compound; case; method; remark; NQCC C_Q for ¹⁷O [MHz]; ηQ
amorphous InGaZnO₄ quenched at 270 K/ps; "O atom (neighbours Ga at 1.89 Å (which has 5 O), Zn at 2.20 Å (4 O), In at 2.20 Å (6 O), In at 2.21 Å (5 O), Zn at 2.47 Å (4 O); 2.78 Å from the defect) at an O vacancy holding one H (charge +1; as H on metal; the missing O was bonded to 2 In and 2 Zn; nearest metals Zn at 1.7 Å, Zn at 2.0 Å, In at 2.1 Å, In at 3.0 Å and In at 3.5 Å)"; LAK on r²SCAN geometries; "such values missed their lab check; a learned potential made the glass"; -1.51; 0.53